| compound | case | functional | remark | result |
|---|---|---|---|---|
| o-Hf0.5Zr0.5O2(110) surface (polar Pca21 phase) | polar axis c, with water at a chemical potential of -1.5 eV from a free molecule's energy at 0 K, lowest termination found | r²SCAN+rVV10 | this method missed its lab check | surface energy 1.52 J/m² |
| (110) surface of rock salt (Fm-3m) AlN | bare, lowest termination found | r²SCAN+rVV10 | not checked against measurements | surface energy 3.82 J/m² |
| (-201) surface of θ (C2/m) Al2O3 | with water at a chemical potential of -1.5 eV from a free molecule's energy at 0 K, lowest termination found | r²SCAN+rVV10 | not checked against measurements | surface energy 1.63 J/m²; water coverage 0 H2O per nm² |
| (100) face of ZrO2 in the monoclinic P21/c phase | with water at a chemical potential of -1.0 eV from a free molecule's energy at 0 K, lowest termination found | r²SCAN+rVV10 | this method missed its lab check | surface energy 1.06 J/m² |
| the (101) surface of tetragonal (P42/nmc) HfO2 | indexed on the primitive cell, bare, lowest termination found | r²SCAN+rVV10 | not checked against measurements | surface energy 1.56 J/m² |
| (100) surface of anatase (I41/amd) TiO2 | with water at a chemical potential of -1.5 eV from a free molecule's energy at 0 K, lowest termination found | r²SCAN+rVV10 | not checked against measurements | surface energy 0.98 J/m²; water coverage 0 H2O per nm² |